Relaxed structures from a DFT study of interstitial O at the coincidence interface of Al-terminated θ-CuAl2(001) with N-terminated WC-type TaN(0001)

They can include metastable forms and reference structures, such as a clean host or a free molecule. Learned potentials proposed many of the starting structures, and made any amorphous part.

A slab (Al70Cu35N60OTa45), relaxed in r2SCAN with the first 48 atoms held:
211
Lattice="6.0007 6.0007 0 -12.0015 6.0007 0 0 0 35.67" pbc="T T F"
Ta 0.441 1.294 13.439
Ta 2.414 3.296 13.401
Ta -6.003 5.741 13.444
Ta -8.792 6.501 13.379
Ta -3.972 7.672 13.428
Ta -4.737 10.483 13.443
Ta -2.379 2.1 13.466
Ta -5.167 2.895 13.484
Ta -0.363 4.107 13.478
Ta -3.17 4.881 13.535
Ta 4.445 5.267 13.467
Ta 1.62 6.073 13.479
Ta -1.151 6.881 13.515
Ta -6.811 8.509 13.485
Ta -2.006 9.705 13.464
N 0.851 2.896 14.829
N -1.916 3.66 14.823
N -4.884 4.519 14.79
N -7.643 5.353 14.808
N 0.045 5.705 14.819
N -10.351 6.089 14.806
N -2.757 6.54 14.824
N -5.588 7.357 14.766
N 2.057 7.645 14.844
N -8.462 8.091 14.787
N -3.585 9.213 14.848
N -1.157 0.886 14.882
N 2.834 4.846 14.869
N -6.291 10.122 14.871
N -0.752 8.518 15.038
Al -6.489 4.3 15.822
Al -5.239 8.851 15.843
Al -0.708 2.571 15.868
Al 3.184 6.413 15.864
Al -8.789 6.513 15.942
Al -2.411 8.03 15.896
Al -5.866 11.696 15.854
Al 2.431 3.262 15.98
Cu -4.394 6.072 15.993
Al 0.871 7.958 16.275
Cu -2.256 4.601 16.615
Al 0.235 5.35 16.665
Al -6.303 6.619 17.544
Al -4.516 4.263 17.617
Cu -1.063 0.654 17.703
Cu -2.762 2.56 17.84
Cu -3.429 9.233 17.809
Cu -8.434 8.206 17.868
O -6.488 10.21 5.137
N -6.415 10.138 6.356
N -1.213 0.93 6.508
N 0.764 2.957 6.5
N -2.036 3.743 6.54
N -4.832 4.547 6.538
N 2.793 4.935 6.506
N -7.627 5.348 6.515
N -0.019 5.758 6.539
N -10.446 6.149 6.489
N -2.814 6.538 6.538
N -5.622 7.376 6.504
N 1.971 7.753 6.546
N -8.428 8.168 6.489
N -0.824 8.554 6.537
N -3.653 9.343 6.503
Ta 0.412 1.311 7.543
Ta 2.408 3.309 7.54
Ta -2.385 2.094 7.605
Ta -5.187 2.906 7.601
Ta -0.39 4.11 7.58
Ta -3.189 4.909 7.603
Ta 4.37 5.352 7.606
Ta -5.994 5.724 7.575
Ta 1.627 6.106 7.603
Ta -8.784 6.504 7.569
Ta -1.187 6.909 7.601
Ta -3.991 7.712 7.568
Ta -6.811 8.47 7.6
Ta -2.003 9.714 7.575
Ta -4.75 10.531 7.599
N -1.19 0.9 9.148
N 0.822 2.896 9.132
N 2.82 4.912 9.146
N -7.567 5.284 9.144
N -10.372 6.09 9.134
N -5.574 7.289 9.139
N -8.372 8.09 9.134
N -3.566 9.291 9.139
N -6.382 10.102 9.072
N -1.975 3.694 9.16
N -4.767 4.489 9.162
N 0.027 5.695 9.159
N -2.763 6.483 9.165
N 2.023 7.697 9.166
N -0.769 8.487 9.16
Ta 0.423 1.291 10.539
Ta 2.427 3.294 10.532
Ta -8.773 6.489 10.53
Ta -6.773 8.498 10.543
Ta -4.777 10.489 10.539
Ta -2.375 2.095 10.575
Ta -5.172 2.892 10.582
Ta -0.374 4.093 10.566
Ta -3.171 4.889 10.588
Ta 4.429 5.293 10.553
Ta -5.971 5.69 10.555
Ta 1.626 6.096 10.573
Ta -1.169 6.89 10.585
Ta -3.97 7.686 10.552
Ta -1.967 9.686 10.558
N -1.175 0.89 11.992
N 0.821 2.89 11.976
N -1.979 3.698 12.026
N -4.778 4.498 12.026
N 2.835 4.899 11.99
N -7.579 5.292 11.98
N 0.024 5.7 12.019
N -10.388 6.093 11.967
N -2.764 6.48 12.025
N -5.591 7.31 11.979
N 2.021 7.7 12.02
N -8.377 8.104 11.963
N -0.774 8.498 12.023
N -3.573 9.291 11.984
N -6.374 10.096 11.996
Cu -10.682 7.283 17.732
Cu 2.154 6.4 18.083
Cu -0.39 3.39 18.165
Cu -6.93 3.858 18.214
Cu -3.799 6.684 18.247
Cu -6.063 9.098 18.195
Al -8.784 5.523 18.518
Al 3.877 4.614 18.898
Al -2.347 4.73 19.224
Al -1.693 7.647 19.212
Al -5.493 11.422 19.323
Al 0.281 5.648 19.523
Al 1.73 2.965 19.609
Al -4.435 2.516 19.695
Al -1.492 1.472 19.81
Al -5.579 5.438 19.808
Al -7.31 7.45 19.907
Al -4.368 8.601 19.93
Cu -0.544 3.569 20.627
Cu 2.419 6.338 20.594
Cu -9.594 6.626 20.553
Cu -6.544 3.354 20.676
Cu -3.5 6.403 20.708
Cu -6.494 9.554 20.72
Al -7.62 5.44 21.805
Al 4.483 5.505 21.821
Al 0.419 1.457 21.863
Al -2.678 2.54 21.907
Al -1.504 5.526 21.904
Al -2.568 8.495 21.927
Al -4.483 10.477 21.933
Al -4.525 4.369 22.011
Al 1.465 4.44 21.975
Al -5.652 7.374 22.037
Al 0.391 7.396 21.955
Al -8.624 8.559 22.029
Cu -0.572 3.476 23.029
Cu -6.589 3.465 23.119
Cu -9.591 6.476 23.129
Cu -3.555 6.463 23.104
Cu 2.393 6.458 23.117
Cu -6.541 9.476 23.238
Al -1.612 1.519 24.065
Al 3.377 4.419 24.12
Al -5.718 11.628 24.133
Al -2.644 4.371 24.178
Al -8.616 4.469 24.194
Al 0.32 5.477 24.226
Al -4.52 8.503 24.247
Al -4.621 2.457 24.335
Al 1.476 2.471 24.332
Al -5.607 5.492 24.3
Al -7.59 7.395 24.326
Al -1.578 7.453 24.288
Cu -0.542 3.416 25.509
Cu -3.575 6.528 25.547
Cu -6.651 3.401 25.59
Al 2.522 6.36 25.824
Al -6.581 9.739 25.983
Cu -2.828 2.709 26.162
Al -10.066 5.921 26.228
Cu -5.777 7.364 26.269
Al -0.767 0.955 26.422
Cu 2.844 4.083 26.495
Al -3.171 9.183 26.486
Al -7.381 5.497 26.581
Al -4.677 4.487 26.733
Al -2.026 5.038 26.72
Cu 0.415 5.383 26.714
Cu -8.278 7.778 26.745
Cu 1.277 2.254 26.825
Cu -1.478 7.399 26.871
Cu 0.982 7.887 27.051
Al -3.722 6.945 28.064
Al -0.503 3.373 28.17
Al -0.767 9.303 28.243
Al 4.54 5.064 28.306
Al -4.788 10.23 28.369
Al -2.694 1.701 28.511
Al -6.546 8.225 28.594
Al 1.838 5.463 28.712
Al 0.558 0.873 28.802
Al 2.715 2.915 28.838
Al -0.848 6.092 28.932
Al -8.693 6.201 28.867
Al -5.857 5.638 29.05
Al -3.164 4.34 29.146

A slab (Al70Cu35N60OTa45), relaxed in r2SCAN with the first 48 atoms held:
211
Lattice="6.0007 6.0007 0 -12.0015 6.0007 0 0 0 35.67" pbc="T T F"
Ta 0.441 1.294 13.439
Ta 2.414 3.296 13.401
Ta -6.003 5.741 13.444
Ta -8.792 6.501 13.379
Ta -3.972 7.672 13.428
Ta -4.737 10.483 13.443
Ta -2.379 2.1 13.466
Ta -5.167 2.895 13.484
Ta -0.363 4.107 13.478
Ta -3.17 4.881 13.535
Ta 4.445 5.267 13.467
Ta 1.62 6.073 13.479
Ta -1.151 6.881 13.515
Ta -6.811 8.509 13.485
Ta -2.006 9.705 13.464
N 0.851 2.896 14.829
N -1.916 3.66 14.823
N -4.884 4.519 14.79
N -7.643 5.353 14.808
N 0.045 5.705 14.819
N -10.351 6.089 14.806
N -2.757 6.54 14.824
N -5.588 7.357 14.766
N 2.057 7.645 14.844
N -8.462 8.091 14.787
N -3.585 9.213 14.848
N -1.157 0.886 14.882
N 2.834 4.846 14.869
N -6.291 10.122 14.871
N -0.752 8.518 15.038
Al -6.489 4.3 15.822
Al -5.239 8.851 15.843
Al -0.708 2.571 15.868
Al 3.184 6.413 15.864
Al -8.789 6.513 15.942
Al -2.411 8.03 15.896
Al -5.866 11.696 15.854
Al 2.431 3.262 15.98
Cu -4.394 6.072 15.993
Al 0.871 7.958 16.275
Cu -2.256 4.601 16.615
Al 0.235 5.35 16.665
Al -6.303 6.619 17.544
Al -4.516 4.263 17.617
Cu -1.063 0.654 17.703
Cu -2.762 2.56 17.84
Cu -3.429 9.233 17.809
Cu -8.434 8.206 17.868
O -1.295 1.012 5.145
N -1.221 0.941 6.364
N 0.751 2.953 6.499
N -2.011 3.729 6.527
N -4.827 4.55 6.549
N 2.77 4.972 6.503
N -7.628 5.355 6.513
N -0.034 5.757 6.523
N -10.46 6.148 6.491
N -2.834 6.54 6.542
N -5.636 7.351 6.517
N 1.994 7.733 6.526
N -8.433 8.156 6.506
N -0.817 8.556 6.539
N -3.618 9.341 6.514
N -6.429 10.181 6.498
Ta 0.448 1.33 7.6
Ta -2.43 2.15 7.624
Ta -5.172 2.902 7.613
Ta 2.414 3.306 7.576
Ta -0.387 4.111 7.567
Ta -3.183 4.891 7.617
Ta 4.389 5.272 7.607
Ta -5.99 5.709 7.579
Ta 1.61 6.108 7.568
Ta -8.807 6.516 7.553
Ta -1.188 6.908 7.593
Ta -3.992 7.712 7.578
Ta -6.797 8.527 7.564
Ta -1.991 9.711 7.578
Ta -4.795 10.513 7.553
N -1.184 0.901 9.081
N 0.827 2.895 9.143
N 2.827 4.893 9.148
N -7.57 5.284 9.135
N -10.375 6.093 9.125
N -5.57 7.292 9.139
N -8.371 8.094 9.133
N -3.565 9.284 9.14
N -6.377 10.091 9.133
N -1.988 3.7 9.168
N -4.771 4.492 9.169
N 0.027 5.695 9.158
N -2.766 6.485 9.163
N 2.02 7.707 9.166
N -0.768 8.487 9.159
Ta 0.419 1.291 10.538
Ta 2.428 3.292 10.54
Ta -8.773 6.489 10.526
Ta -6.773 8.493 10.548
Ta -4.773 10.489 10.54
Ta -2.374 2.093 10.569
Ta -5.174 2.893 10.585
Ta -0.375 4.093 10.565
Ta -3.174 4.891 10.592
Ta 4.43 5.297 10.551
Ta -5.971 5.691 10.556
Ta 1.629 6.094 10.566
Ta -1.169 6.89 10.583
Ta -3.969 7.685 10.555
Ta -1.968 9.686 10.558
N -1.176 0.891 11.992
N 0.819 2.89 11.976
N -1.98 3.697 12.023
N -4.779 4.499 12.028
N 2.836 4.9 11.99
N -7.58 5.293 11.98
N 0.026 5.7 12.016
N -10.388 6.095 11.966
N -2.762 6.48 12.027
N -5.59 7.309 11.982
N 2.023 7.699 12.017
N -8.378 8.102 11.964
N -0.775 8.498 12.024
N -3.572 9.291 11.985
N -6.374 10.097 11.995
Cu -10.682 7.284 17.732
Cu 2.154 6.4 18.083
Cu -0.391 3.391 18.165
Cu -6.929 3.857 18.214
Cu -3.799 6.684 18.246
Cu -6.063 9.098 18.194
Al -8.783 5.523 18.517
Al 3.878 4.615 18.898
Al -2.347 4.729 19.225
Al -1.693 7.647 19.212
Al -5.493 11.422 19.322
Al 0.28 5.649 19.524
Al 1.73 2.968 19.607
Al -4.434 2.516 19.696
Al -1.493 1.472 19.81
Al -5.579 5.438 19.807
Al -7.309 7.45 19.907
Al -4.368 8.601 19.93
Cu -0.544 3.569 20.627
Cu 2.419 6.337 20.594
Cu -9.594 6.629 20.55
Cu -6.544 3.354 20.675
Cu -3.501 6.403 20.708
Cu -6.494 9.555 20.719
Al -7.619 5.441 21.804
Al 4.484 5.505 21.821
Al 0.419 1.458 21.863
Al -2.677 2.54 21.907
Al -1.504 5.526 21.904
Al -2.569 8.496 21.926
Al -4.483 10.478 21.931
Al -4.525 4.369 22.01
Al 1.464 4.439 21.975
Al -5.652 7.374 22.037
Al 0.391 7.396 21.955
Al -8.623 8.561 22.027
Cu -0.572 3.475 23.03
Cu -6.59 3.466 23.118
Cu -9.59 6.478 23.124
Cu -3.555 6.462 23.104
Cu 2.393 6.457 23.117
Cu -6.54 9.477 23.237
Al -1.611 1.516 24.065
Al 3.377 4.419 24.12
Al -5.713 11.628 24.134
Al -2.644 4.37 24.178
Al -8.617 4.472 24.194
Al 0.319 5.476 24.227
Al -4.519 8.504 24.245
Al -4.622 2.456 24.335
Al 1.477 2.47 24.333
Al -5.607 5.492 24.3
Al -7.591 7.395 24.324
Al -1.579 7.453 24.287
Cu -0.542 3.415 25.509
Cu -3.576 6.528 25.547
Cu -6.651 3.401 25.589
Al 2.522 6.359 25.825
Al -6.581 9.741 25.984
Cu -2.828 2.708 26.161
Al -10.069 5.915 26.237
Cu -5.778 7.365 26.263
Al -0.769 0.955 26.424
Cu 2.843 4.081 26.495
Al -3.169 9.184 26.484
Al -7.38 5.497 26.582
Al -4.678 4.486 26.736
Al -2.027 5.038 26.721
Cu 0.415 5.381 26.715
Cu -8.279 7.776 26.743
Cu 1.277 2.252 26.826
Cu -1.478 7.399 26.868
Cu 0.98 7.887 27.047
Al -3.726 6.95 28.061
Al -0.506 3.37 28.169
Al -0.769 9.301 28.244
Al 4.542 5.064 28.306
Al -4.785 10.225 28.372
Al -2.699 1.704 28.51
Al -6.544 8.22 28.59
Al 1.84 5.462 28.712
Al 0.564 0.868 28.803
Al 2.718 2.914 28.837
Al -0.846 6.093 28.931
Al -8.686 6.199 28.87
Al -5.853 5.631 29.053
Al -3.159 4.346 29.152

A slab (Al70Cu35N60OTa45), relaxed in r2SCAN with the first 48 atoms held:
211
Lattice="6.0007 6.0007 0 -12.0015 6.0007 0 0 0 35.67" pbc="T T F"
Ta 0.441 1.294 13.439
Ta 2.414 3.296 13.401
Ta -6.003 5.741 13.444
Ta -8.792 6.501 13.379
Ta -3.972 7.672 13.428
Ta -4.737 10.483 13.443
Ta -2.379 2.1 13.466
Ta -5.167 2.895 13.484
Ta -0.363 4.107 13.478
Ta -3.17 4.881 13.535
Ta 4.445 5.267 13.467
Ta 1.62 6.073 13.479
Ta -1.151 6.881 13.515
Ta -6.811 8.509 13.485
Ta -2.006 9.705 13.464
N 0.851 2.896 14.829
N -1.916 3.66 14.823
N -4.884 4.519 14.79
N -7.643 5.353 14.808
N 0.045 5.705 14.819
N -10.351 6.089 14.806
N -2.757 6.54 14.824
N -5.588 7.357 14.766
N 2.057 7.645 14.844
N -8.462 8.091 14.787
N -3.585 9.213 14.848
N -1.157 0.886 14.882
N 2.834 4.846 14.869
N -6.291 10.122 14.871
N -0.752 8.518 15.038
Al -6.489 4.3 15.822
Al -5.239 8.851 15.843
Al -0.708 2.571 15.868
Al 3.184 6.413 15.864
Al -8.789 6.513 15.942
Al -2.411 8.03 15.896
Al -5.866 11.696 15.854
Al 2.431 3.262 15.98
Cu -4.394 6.072 15.993
Al 0.871 7.958 16.275
Cu -2.256 4.601 16.615
Al 0.235 5.35 16.665
Al -6.303 6.619 17.544
Al -4.516 4.263 17.617
Cu -1.063 0.654 17.703
Cu -2.762 2.56 17.84
Cu -3.429 9.233 17.809
Cu -8.434 8.206 17.868
N -1.25 0.968 6.515
N 0.751 2.969 6.51
N -2.046 3.766 6.535
N -4.841 4.563 6.535
N 2.753 4.971 6.513
N -7.643 5.362 6.508
N -0.045 5.766 6.534
N -10.449 6.167 6.499
N -2.842 6.562 6.536
N -5.645 7.365 6.512
N 1.956 7.767 6.533
N -8.447 8.169 6.498
N -0.841 8.562 6.533
N -3.644 9.365 6.512
N -6.45 10.17 6.506
Ta 0.403 1.316 7.564
Ta -2.394 2.114 7.592
Ta -5.192 2.912 7.6
Ta 2.405 3.317 7.561
Ta -0.393 4.114 7.589
Ta -3.191 4.912 7.605
Ta 4.405 5.317 7.573
Ta -5.994 5.714 7.578
Ta 1.607 6.115 7.591
Ta -8.796 6.516 7.553
Ta -1.191 6.912 7.603
Ta -3.994 7.715 7.579
Ta -6.795 8.516 7.566
Ta -1.992 9.714 7.578
Ta -4.796 10.516 7.564
N -1.177 0.893 9.141
N 0.822 2.896 9.135
N 2.827 4.899 9.139
N -7.568 5.285 9.136
N -10.377 6.09 9.124
N -5.571 7.291 9.14
N -8.372 8.095 9.124
N -3.567 9.287 9.14
N -6.373 10.092 9.134
N -1.975 3.694 9.162
N -4.768 4.488 9.163
N 0.027 5.695 9.161
N -2.766 6.486 9.165
N 2.027 7.694 9.161
N -0.768 8.487 9.162
Ta 0.423 1.292 10.541
Ta 2.426 3.294 10.534
Ta -8.775 6.49 10.525
Ta -6.774 8.494 10.546
Ta -4.773 10.489 10.542
Ta -2.374 2.093 10.571
Ta -5.172 2.892 10.581
Ta -0.375 4.093 10.568
Ta -3.172 4.889 10.588
Ta 4.429 5.293 10.554
Ta -5.972 5.692 10.555
Ta 1.628 6.094 10.569
Ta -1.17 6.891 10.585
Ta -3.97 7.686 10.554
Ta -1.968 9.687 10.557
N -1.175 0.89 11.993
N 0.82 2.891 11.977
N -1.98 3.698 12.025
N -4.779 4.498 12.026
N 2.835 4.899 11.992
N -7.58 5.293 11.98
N 0.025 5.701 12.019
N -10.387 6.095 11.968
N -2.764 6.479 12.026
N -5.59 7.309 11.982
N 2.022 7.7 12.018
N -8.379 8.103 11.964
N -0.774 8.499 12.023
N -3.571 9.291 11.986
N -6.373 10.095 11.997
Cu -10.686 7.274 17.716
Cu 2.157 6.404 18.075
Cu -0.382 3.383 18.165
Cu -6.935 3.868 18.22
Cu -3.798 6.685 18.248
Cu -6.065 9.09 18.2
Al -8.797 5.528 18.525
Al 3.866 4.611 18.906
Al -2.331 4.743 19.212
Al -1.69 7.646 19.207
Al -5.495 11.417 19.333
Al 0.302 5.644 19.51
Al 1.737 2.913 19.618
Al -4.431 2.538 19.699
Al -1.47 1.488 19.807
Al -5.579 5.432 19.815
Al -7.326 7.437 19.919
Al -4.368 8.592 19.932
Cu -0.528 3.581 20.624
Cu 2.434 6.364 20.574
Cu -9.593 6.59 20.598
Cu -6.546 3.348 20.685
Cu -3.498 6.399 20.714
Cu -6.495 9.539 20.716
Al -7.624 5.427 21.824
Al 4.489 5.501 21.785
Al 0.426 1.454 21.869
Al -2.661 2.578 21.896
Al 1.499 4.447 21.932
Al -1.499 5.537 21.903
Al 0.408 7.401 21.95
Al -2.563 8.48 21.934
Al -4.485 10.463 21.939
Al -4.524 4.38 22.02
Al -5.644 7.356 22.045
Al -8.629 8.525 22.053
Cu -0.545 3.497 23.023
Cu -6.574 3.45 23.134
Cu -3.545 6.459 23.126
Cu 2.431 6.479 23.084
Cu -9.605 6.443 23.205
Cu -6.537 9.46 23.232
Al -1.618 1.597 24.076
Al 3.383 4.429 24.095
Al 0.362 5.506 24.146
Al -5.814 11.646 24.085
Al -8.599 4.399 24.191
Al -2.6 4.402 24.213
Al -4.573 2.497 24.319
Al 1.475 2.502 24.309
Al -5.576 5.47 24.334
Al -7.541 7.374 24.326
Al -1.58 7.45 24.317
Al -4.54 8.471 24.28
Cu -0.478 3.496 25.531
Cu -6.625 3.404 25.599
Cu -3.575 6.501 25.59
Al 2.56 6.422 25.762
Al -9.966 6.032 25.956
Al -6.567 9.756 25.96
Cu -2.784 2.738 26.178
Al -0.719 1.033 26.407
Cu -5.756 7.352 26.385
Cu 2.824 4.163 26.471
Al -7.417 5.504 26.537
Al -3.241 9.192 26.532
Cu 0.383 5.602 26.585
Cu -8.219 7.875 26.719
Cu 1.358 2.226 26.791
Al -4.644 4.484 26.829
Al -1.987 5.026 26.807
Cu -1.532 7.446 26.859
Cu 1.028 7.949 27.078
Al -3.75 6.897 28.117
Al -0.077 3.686 28.191
Al -0.744 9.342 28.228
Al 4.51 5.2 28.269
Al -4.863 10.476 28.256
Al 1.918 5.675 28.542
Al -6.577 8.449 28.625
Al -2.598 1.953 28.668
Al -8.924 6.383 28.721
Al 2.69 3.064 28.816
Al 0.363 1.117 28.879
Al -6.123 5.823 28.943
Al -0.653 6.399 28.909
Al -2.72 4.759 29.371
O -2.99 3.149 29.868

A slab (Al70Cu35N60OTa45), relaxed in r2SCAN with the first 48 atoms held:
211
Lattice="6.0007 6.0007 0 -12.0015 6.0007 0 0 0 35.67" pbc="T T F"
Ta 0.441 1.294 13.439
Ta 2.414 3.296 13.401
Ta -6.003 5.741 13.444
Ta -8.792 6.501 13.379
Ta -3.972 7.672 13.428
Ta -4.737 10.483 13.443
Ta -2.379 2.1 13.466
Ta -5.167 2.895 13.484
Ta -0.363 4.107 13.478
Ta -3.17 4.881 13.535
Ta 4.445 5.267 13.467
Ta 1.62 6.073 13.479
Ta -1.151 6.881 13.515
Ta -6.811 8.509 13.485
Ta -2.006 9.705 13.464
N 0.851 2.896 14.829
N -1.916 3.66 14.823
N -4.884 4.519 14.79
N -7.643 5.353 14.808
N 0.045 5.705 14.819
N -10.351 6.089 14.806
N -2.757 6.54 14.824
N -5.588 7.357 14.766
N 2.057 7.645 14.844
N -8.462 8.091 14.787
N -3.585 9.213 14.848
N -1.157 0.886 14.882
N 2.834 4.846 14.869
N -6.291 10.122 14.871
N -0.752 8.518 15.038
Al -6.489 4.3 15.822
Al -5.239 8.851 15.843
Al -0.708 2.571 15.868
Al 3.184 6.413 15.864
Al -8.789 6.513 15.942
Al -2.411 8.03 15.896
Al -5.866 11.696 15.854
Al 2.431 3.262 15.98
Cu -4.394 6.072 15.993
Al 0.871 7.958 16.275
Cu -2.256 4.601 16.615
Al 0.235 5.35 16.665
Al -6.303 6.619 17.544
Al -4.516 4.263 17.617
Cu -1.063 0.654 17.703
Cu -2.762 2.56 17.84
Cu -3.429 9.233 17.809
Cu -8.434 8.206 17.868
N -1.25 0.968 6.515
N 0.751 2.969 6.51
N -2.046 3.766 6.535
N -4.841 4.563 6.535
N 2.753 4.971 6.513
N -7.643 5.362 6.508
N -0.045 5.766 6.534
N -10.449 6.167 6.499
N -2.842 6.563 6.536
N -5.645 7.365 6.512
N 1.955 7.767 6.533
N -8.447 8.169 6.498
N -0.841 8.562 6.533
N -3.644 9.365 6.512
N -6.45 10.17 6.506
Ta 0.403 1.316 7.564
Ta -2.394 2.114 7.592
Ta -5.192 2.912 7.6
Ta 2.405 3.318 7.561
Ta -0.393 4.114 7.589
Ta -3.191 4.912 7.605
Ta 4.405 5.317 7.573
Ta -5.994 5.714 7.578
Ta 1.607 6.115 7.591
Ta -8.796 6.516 7.553
Ta -1.191 6.912 7.602
Ta -3.994 7.715 7.578
Ta -6.795 8.516 7.566
Ta -1.993 9.714 7.578
Ta -4.796 10.516 7.564
N -1.177 0.893 9.141
N 0.822 2.896 9.135
N 2.827 4.899 9.139
N -7.568 5.285 9.136
N -10.377 6.09 9.124
N -5.571 7.291 9.14
N -8.372 8.095 9.124
N -3.567 9.287 9.14
N -6.373 10.092 9.134
N -1.975 3.694 9.162
N -4.768 4.488 9.163
N 0.027 5.695 9.161
N -2.766 6.486 9.165
N 2.027 7.694 9.161
N -0.768 8.487 9.161
Ta 0.423 1.292 10.541
Ta 2.426 3.295 10.535
Ta -8.775 6.49 10.525
Ta -6.774 8.494 10.546
Ta -4.773 10.489 10.542
Ta -2.374 2.093 10.57
Ta -5.172 2.892 10.581
Ta -0.375 4.093 10.568
Ta -3.172 4.889 10.588
Ta 4.429 5.293 10.554
Ta -5.972 5.692 10.555
Ta 1.628 6.094 10.569
Ta -1.17 6.891 10.585
Ta -3.97 7.686 10.554
Ta -1.968 9.687 10.557
N -1.175 0.89 11.993
N 0.82 2.891 11.978
N -1.98 3.698 12.025
N -4.779 4.498 12.026
N 2.835 4.899 11.992
N -7.58 5.293 11.98
N 0.025 5.701 12.019
N -10.387 6.095 11.968
N -2.763 6.479 12.026
N -5.59 7.309 11.982
N 2.022 7.7 12.018
N -8.379 8.103 11.964
N -0.774 8.499 12.023
N -3.571 9.291 11.986
N -6.373 10.095 11.997
Cu -10.681 7.268 17.721
Cu 2.172 6.397 18.085
Cu -0.373 3.376 18.157
Cu -6.936 3.864 18.21
Cu -3.802 6.685 18.239
Cu -6.066 9.101 18.204
Al -8.791 5.527 18.525
Al 3.876 4.603 18.923
Al -2.328 4.743 19.202
Al -1.688 7.636 19.185
Al -5.495 11.427 19.357
Al 0.301 5.635 19.505
Al 1.746 2.914 19.634
Al -4.419 2.507 19.696
Al -1.5 1.466 19.812
Al -5.583 5.429 19.808
Al -7.319 7.446 19.922
Al -4.379 8.58 19.927
Cu -0.533 3.569 20.602
Cu 2.427 6.317 20.599
Cu -9.582 6.592 20.6
Cu -6.538 3.331 20.656
Cu -3.506 6.392 20.704
Cu -6.487 9.541 20.747
Al 0.424 1.447 21.844
Al -7.623 5.427 21.826
Al 4.489 5.488 21.842
Al -2.687 2.538 21.902
Al -1.503 5.529 21.873
Al -2.563 8.488 21.901
Al -4.464 10.476 21.948
Al -4.525 4.363 22.006
Al 1.488 4.422 21.972
Al 0.404 7.392 21.96
Al -5.643 7.354 22.059
Al -8.598 8.527 22.077
Cu -0.574 3.502 22.995
Cu -6.587 3.479 23.098
Cu -3.547 6.436 23.109
Cu 2.409 6.426 23.118
Cu -9.572 6.461 23.223
Cu -6.494 9.467 23.27
Al -1.576 1.527 24.02
Al -5.716 11.641 24.133
Al 1.411 2.514 24.242
Al -8.587 4.427 24.244
Al -2.601 4.399 24.197
Al 3.413 4.366 24.189
Al 0.307 5.538 24.23
Al -1.61 7.505 24.24
Al -4.61 2.494 24.294
Al -5.585 5.458 24.349
Al -4.487 8.434 24.291
Al -7.506 7.381 24.378
Cu -0.517 3.516 25.462
Cu -6.642 3.392 25.606
Cu -3.492 6.397 25.569
Al 2.539 6.381 25.718
Cu -2.775 2.682 25.985
Al -9.873 6.36 25.987
Al -6.397 9.726 25.957
Al -0.605 1.106 26.373
Cu -5.63 7.292 26.413
Al -3.075 9.007 26.508
Al -7.388 5.471 26.634
Cu 3.259 4.321 26.657
Cu -1.342 7.246 26.707
Cu 1.392 2.688 26.769
Al -4.696 4.456 26.826
Cu 0.465 5.424 26.792
Cu -8.095 7.941 26.779
Al -1.963 4.829 26.938
Cu 1.065 7.94 26.972
Al -3.46 6.81 28.09
Al -4.541 10.592 28.099
Al -2.414 2.137 28.388
Al 4.818 5.327 28.401
Al 2.167 5.769 28.527
Al -6.361 8.573 28.584
Al 0.718 1.197 28.748
Al 0.021 3.872 28.751
Al 2.853 3.117 28.86
Al -5.852 5.861 28.949
Al -8.573 6.447 28.857
Al -0.674 6.619 29.028
Al -4.96 3.135 29.276
Al -2.624 4.662 29.549
O -0.017 7.944 29.927
